Simulation summary

crystal & space group & case & theory & remark & result \\
\hline
Pt$_{3}$NiSiGe$_{3}$ & Pm, monoclinic & palladium substitutional on platinum (Pd$_{\mathrm{Pt}}$) (next to 4 Ge, 4 Pt and 2 Si), 16.7% Pd & DFT-PBEsol & - & density of states N(E) averaged over approximately E$_{F}$ ± 0.4 eV 0.293 states/eV per atom \\
SnSTe & P3m1 & Ga substituting for Sn (site 2 of 4), 25% Ga & r²SCAN+D3(BJ) & - & density of states N(E) averaged over approximately E$_{F}$ ± 0.4 eV 0.316 states/eV per atom \\
Ge$_{5}$SiC$_{2}$ & P3m1, trigonal & arsenic substitutional on germanium (As$_{\mathrm{Ge}}$) (next to 3 Ge and 1 Si), 1 in 20 & DFT-PBEsol & - & density of states N(E) averaged over approximately E$_{F}$ ± 0.4 eV 0.176 states/eV per atom \\
intermetallic PtNiAl$_{3}$ & P3m1, trigonal & gallium substitutional on nickel (Ga$_{\mathrm{Ni}}$), 1 in 6 & DFT (LDA) & - & density of states N(E) averaged over approximately E$_{F}$ ± 0.4 eV 0.218 states/eV per atom \\
NbTi$_{3}$O$_{8}$ (niobium titanium oxide) & Cmmm, orthorhombic & vanadium substitutional on titanium (site 2 of 2), 1 in 6 & WC & - & density of states N(E) averaged over approximately E$_{F}$ ± 0.4 eV 0.375 states/eV per atom; spin polarisation of the electronic states near the Fermi level 31.48 %; total spin moment per cell 2.812 μB; highest spin moment of any atom 1.540 μB \\
Al4Hf2C5 & C2/m & N substituting for C (next to 5 Al), 1 in 15 & BLYP & - & density of states N(E) averaged over approximately E$_{F}$ ± 0.4 eV 0.083 states/eV per atom \\
PdNiGe2 & Pmn21 & (100) surface, 3.6 Å film & RPBE & - & density of states N(E) averaged over approximately E$_{F}$ ± 0.4 eV 0.590 states/eV per atom \\
tr6-calcium disilicide & - & - & DFT-PBEsol & - & density of states N(E) averaged over approximately E$_{F}$ ± 0.4 eV 0.193 states/eV per atom \\
Ga2Al2N2AsP & P2 & C substituting for P, 1 in 4 & DFT (r2SCAN) & doubtful & density of states N(E) averaged over approximately E$_{F}$ ± 0.4 eV 0.147 states/eV per atom \\
L12 LaPb3 & Pm-3m & - & rev-vdW-DF2 & - & density of states N(E) averaged over approximately E$_{F}$ ± 0.4 eV 0.564 states/eV per atom; Hill shear modulus 18.41 GPa; Young's modulus (Voigt–Reuss–Hill average) 48.79 GPa; elastic tensor component C$_{11}$ 62.12 GPa; elastic tensor component C$_{12}$ 38.75 GPa; elastic tensor component C$_{44}$ 24.96 GPa \\
NbW$_{2}$MoS$_{8}$ (niobium tungsten molybdenum sulfide) & P$\bar{6}$m2, hexagonal & neutral vacant sulfur site (Va$_{\mathrm{S}}$) (site 3 of 4), 36-atom cell & r²SCAN+D3(BJ) & - & density of states N(E) averaged over approximately E$_{F}$ ± 0.4 eV 0.198 states/eV per atom \\
Hf$_{4}$ZrNbC$_{2}$N$_{4}$ & Amm2, orthorhombic & - & DFT-PBE & - & density of states N(E) averaged over approximately E$_{F}$ ± 0.4 eV 0.275 states/eV per atom \\
HfTi2C3 & P-3m1 & W substituting for Ti, 12.5% W & DFT-PBE & - & density of states N(E) averaged over approximately E$_{F}$ ± 0.4 eV 0.222 states/eV per atom \\
ZrPtSiGe & Pmm2, orthorhombic & - & DFT (LDA) & - & density of states N(E) averaged over approximately E$_{F}$ ± 0.4 eV 0.495 states/eV per atom \\
intermetallic TaV$_{4}$Mo & F$\bar{4}$3m, cubic & neutral vacant molybdenum site (Va$_{\mathrm{Mo}}$), 24-atom cell & DFT-PBEsol & - & density of states N(E) averaged over approximately E$_{F}$ ± 0.4 eV 1.087 states/eV per atom \\
TaWSe$_{4}$ (tantalum tungsten selenide) & P$\bar{6}$m2, hexagonal & under +0.5% of biaxial strain in the (0001) plane & DFT-PBEsol & - & density of states N(E) averaged over approximately E$_{F}$ ± 0.4 eV 0.364 states/eV per atom \\